First-principles data

tetragonal La5SbAs4 (P4/nmm) was studied in r2SCAN+rVV10, where its V/N equals 31 Å³/atom.